Simulation summary

Formula & Symmetry & System & Theory & Minimum Sb–Sb separation [angstrom] \\
\hline
Ga12SbTe8Se3 & Cm & close pair & r²SCAN+D3(BJ) & 3.167 \\